With SG4, we obtain for Cs2LaBiSe4 in P2/m a direction-averaged hole mass m_h (harmonic mean) of 0.547 m0.
Calculations on TiAu5 in P-62m with r²SCAN yield a phonon contribution to the basal-plane electrical resistivity at room temperature of 30.07 micro-ohm cm, a c-axis electron-phonon resistivity at room temperature of 26.05 micro-ohm cm and an electron mean free path λ (300 K) of 5.098 nm.
Calculations on SrAlF6 in Fm-3m (+3.6% biaxial strain in the (001) plane, other dimensions held) with r2SCAN+D3(BJ) yield a DOS near E_F (about ±0.2 eV) of 1.774 states/eV per atom.
Calculations on diphosphorus trisulfide (P2S3) in P-1 with rVV10 yield an enthalpy of formation of -0.2 eV per atom. When P2S3 (phase not stated) is measured, the formation enthalpy is -19.2 kcal/mol, or -0.167 eV/atom (relative to white phosphorus).
With r²SCAN, we obtain for Ta2W2Cu in I4/mmm an enthalpy of formation of 0.1 eV per atom.
With GGA-PBEsol, we obtain for CoPd in P4/mmm a lowest zone-centre optic mode frequency (negative when imaginary) of 171.3 cm-1.
Calculations on HfScCu in P4/nmm with HSE06 (remark: doubtful: it includes the strain energy of another functional's geometry) yield an enthalpy of formation of -0.1 eV per atom.
With r²SCAN, we obtain for Fe2Co in I4/mmm (at 12 GPa) a ΔV/V_0 of -5.285 %.
With GGA-PBEsol, we obtain for Rh2NiAl in P4/mmm (remark: without LO-TO splitting) a highest Γ-point phonon frequency of 328 cm-1.
Calculations on MgHfNiPd in Cmm2 with HISS yield a DOS near E_F (about ±0.4 eV) of 0.423 states/eV per atom.
With LDA, we obtain for potassium azide (KN3) in R-3m a direction-averaged hole mass m_h (harmonic mean) of 2.210 m0, a stiffness matrix element C11 of 26.52 GPa, a stiffness matrix element C12 of 15.36 GPa, a stiffness matrix element C13 of 24.23 GPa and a stiffness matrix element C33 of 67.65 GPa.
Calculations on NbWNiAl3 in R3m with optB88-vdW yield a volume of 15 Å^3/atom.
With LDA, we obtain for BeZnSeTe in P3m1 (remark: without LO-TO splitting) a highest Γ-point phonon frequency of 523 cm-1.
Calculations on ScTiAl4 in F-43m with PET-OMat-S (machine-learned potential) yield a volume of 17 Å^3/atom.
With r²SCAN, we obtain for Rb2HgSnTe4 in I-42m an enthalpy of formation of -0.5 eV per atom.
Calculations on magnesium telluride (MgTe) in R-3m (+1% (0001) biaxial strain, out-of-plane dimension fixed) with MACE-MPA-0+D3(BJ) (machine-learned potential) yield a lowest zone-centre optic mode frequency (negative when imaginary) of 61.65 cm-1.